trigonal MgZn<sub>2</sub>O<sub>3</sub> (P3m1) (+1% uniaxial strain along [0001]) was studied in PBEsol, where its average Poisson strain equals -0.283 %.